DFT results

crystal  case  theory  remark  Cl 2p3/2 initial-state CLS relative to the Cl bonded to Ta in the free TaCl5 molecule, mean of 5 such atoms [eV]
bare (0001)-oriented β-Si3N4 surface  Cl atom (bonded to Ta; Cl-Ta 2.22 Å) of intact adsorbed TaCl5, areal coverage of 0.67 per square nanometer  r2SCAN ΔSCF on r2SCAN+rVV10 geometries  not checked against measurements; the surface is metastable, as it has a lower form; partly dissociated, with a bond stretched by over 18%  1.01